DFT results

r2SCAN shifted to the HSE06 gap predicts that Ba2WN3 [P-1] has a calculated absorption onset relative to the band gap of 0.14 eV, a photon energy hν at the 10 per micron onset of direct absorption of 2.32 eV, a direct optical absorption coefficient α at λ = 589 nm of 8.7 per μm and a maximum theoretical PV efficiency for a 0.5-micrometer-thick absorber (direct absorption only) of 28.8 %.
DFT-r2SCAN predicts that Cs2Na2O4Th [C2/m] has an oxygen 2p occupation number per atom of 5.1 and a mean energy of the filled oxygen 2p states measured from the valence band edge of -1.05 eV.
DFT-r2SCAN gives MnSi2TaY2 [P-4m2] a ratio of absorption cross-section to particle volume for a small sphere suspended in water at wavelengths of 400 to 700 nm of 14 μm²/μm³ and a ratio of absorption cross-section to particle volume for a small sphere suspended in water at wavelengths of 700 to 1350 nm of 6.0 μm²/μm³.
r2SCAN+rVV10 predicts that Ca2Se3Sr [P-3m1] has a size of the Ca NMR quadrupolar coupling C_Q of 0.189 MHz and a position of the highest-frequency peak in the calcium NQR spectrum of 0.041 MHz.
r2SCAN+rVV10 predicts that Br8Cs2RbU [P2/m] has an electron effective mass m* of 21.00 m₀.
r2SCAN with spin–orbit coupling predicts that C26H18N6O12 [P-1] has a spin-orbit-induced spin splitting in the valence band of 0.00 meV, a VB spin-splitting coefficient α of 0.00 eV Å, a spin-orbit-induced spin splitting in the conduction band of 0.00 meV and a conduction band spin splitting parameter α_c of 0.00 eV Å.
DFT-HSE06 predicts that Cl8In2KPa [P2/m] has a calculated VBM–CBM gap of 1.80 eV.
DFT-r2SCAN gives H6Na2NiPd [Fm-3m] a volume per atom of 8.4 Å^3/atom.
DFT-r2SCAN predicts that Li2NpPbSe4 [P2/m] has a ΔH_f of -1.31 eV atom⁻¹.
r2SCAN+U predicts that MgNiPdF6 [P42nm] has a largest spin magnetic moment in an atom-centered sphere of 1.75 Bohr magnetons, a mean spin-splitting energy over the uppermost 1 eV of the occupied bands of 0.044 eV, a mean spin splitting ⟨ΔE_s⟩ of the empty bands (lowest 1 eV) of 0.069 eV and a ΔE (lowest non-altermagnetic order minus lowest altermagnetic order) of 0.2 meV per magnetic atom.
DFT-r2SCAN predicts that Al2BaGaPt [I4mm] has a ratio of absorption cross-section to particle volume for a small sphere suspended in water at wavelengths of 400 to 700 nm of 20 μm²/μm³ and a ratio of absorption cross-section to particle volume for a small sphere suspended in water at wavelengths of 700 to 1350 nm of 4.4 μm²/μm³.
DFT-r2SCAN predicts that Rb2NiIO6 [C2/m] has a hole effective mass along a of 28 m₀ and a m_h* (∥ b) of 49 m₀.
DFT-HSE06 gives C7H7CaNO6 [C2/c] a calculated smallest direct gap of 5.05 eV and a calculated band gap with SOC of 5.03 eV.
DFT-r2SCAN gives AgGa4Zn7 [P-3m1] a C11 of 89.2 GPa, a C12 of 68.2 GPa, a C13 of 66.0 GPa, a C33 of 154 GPa, a C44 of 37.5 GPa and a C14 of 9.2 GPa.
DFT-r2SCAN predicts that Fe2CrGe [F-43m] has a closest Fe–Cr contact distance of 2.53 angstrom, a Fe–Fe nearest-neighbor distance of 2.53 angstrom and a closest Fe–Ge contact distance of 2.53 angstrom.
r2SCAN+U gives MnO24P6Sb3 [P1] a bulk elastic modulus of 72 GPa.
DFT-r2SCAN predicts that Au12Zn3Al [P4/mmm] has a total DOS at the Fermi energy calculated with SOC of 0.31 per eV per atom.
r2SCAN+rVV10 predicts that AsKLi2Se4 [I-42m] has an in-plane (ab) electron effective mass of 0.55 m₀ and a c-axis electron effective mass of 0.47 m₀.
DFT-r2SCAN gives CdClHS [Pmn21] a size of the Cl NMR quadrupolar coupling C_Q of 16.1 MHz and a position of the highest-frequency peak in the chlorine NQR spectrum of 8.27 MHz.
DFT-r2SCAN predicts that ScZrFe [C2/m] has a size of the Zr NMR quadrupolar coupling C_Q of 16.7 MHz, a position of the highest-frequency peak in the zirconium NQR spectrum of 4.52 MHz, a V_zz at the Fe nucleus of 3.03 ×10²¹ V/m² and an EFG asymmetry (Fe) of 0.98.
r2SCAN+rVV10 predicts that Br4O3Rb10 [I4/mmm] has an electron DOS effective mass of 0.38 m₀, an electron effective density of states (Nc) at room temperature of 5.9e+18 per cm³, an energy separation to the next conduction band of 0.34 eV, a hole effective mass m_h* of 1.6 m₀, a m_h* (DOS) of 4.8 m₀ and an effective density of states for holes at room temperature of 2.6e+20 per cm³.
r2SCAN+rVV10 predicts that Os2O3F7 [P21/c] has a ΔE_hull of 7 meV atom⁻¹, an E_coh of 4.33 eV atom⁻¹, a density ρ of 6.00 g/cm3 and a ΔH_f (incl. SOC) of -1.669 eV atom⁻¹.
DFT-r2SCAN gives CaPd2Zn2 [I4/mmm] a width of the hyperbolic frequency range of 0.00 eV and a mean interband ε″ (800–2500 nm) of 45.
r2SCAN+rVV10 predicts that AgBaLaTe3 [Cmcm] has an electron DOS effective mass of 0.75 m₀, an electron effective density of states (Nc) at room temperature of 1.6e+19 per cm³, an energy separation to the next conduction band of 0.20 eV, a hole effective mass m_h* of 0.72 m₀, a m_h* (DOS) of 0.90 m₀ and an effective density of states for holes at room temperature of 2.1e+19 per cm³.
r2SCAN shifted to the HSE06 gap gives Ag3F6Rh [P21/c] a long-wavelength limit of the optical refractive index n_∞ of 1.82, an optical dielectric constant of 3.31, a refractive index n (λ = 589 nm) of 1.87, a birefringence Δn at long wavelengths of 0.030, a double refraction for 589 nm light of 0.039 and a reciprocal dispersive power of 23.
DFT-r2SCAN gives La5Al3 [I4/mcm] (remark: metallic, and in good metals electrons carry most of the heat) a ratio of bulk modulus to shear modulus of 2.23, a speed of longitudinal sound waves of 3.44 km/s, a transverse speed of sound of 1.82 km/s, an average elastic wave velocity v_m of 2.04 km/s, a Debye temperature of 194 K and a κ_min of 0.40 W/(m·K).
DFT-r2SCAN predicts that IrMgPtTi [I-4m2] has a calculated band gap with SOC of 0.00 eV.
DFT-r2SCAN predicts that IrMoRh2 [Cmcm] has a real part of the dielectric function at 633 nm of 11 and an ε_2 at 633 nm of 52.
DFT-r2SCAN gives Mo5Nb6Zn [Immm] a V_zz at the Zn nucleus of 0.79 ×10²¹ V/m², an EFG asymmetry (Zn) of 0.22, a size of the Zn NMR quadrupolar coupling C_Q of 2.34 MHz and a position of the highest-frequency peak in the zinc NQR spectrum of 0.697 MHz.
DFT-r2SCAN gives CGeSbY4 [Cmcm] a calculated band gap with SOC of 0.00 eV.
r2SCAN+rVV10 gives MgMn2Te4 [Fd-3m] a μ_Mg of 0.03 Bohr magnetons, a μ_Mn of 4.13 Bohr magnetons and a μ_Te of -0.12 Bohr magnetons.
r2SCAN+U predicts that AlO5Ti2 [Cmcm] has a G of 83.3 GPa, a Young's modulus of 219 GPa, a ν of 0.32, a density ρ of 3.86 g/cm3, a bulk modulus of 198 GPa and a universal anisotropy index A^U of 0.49.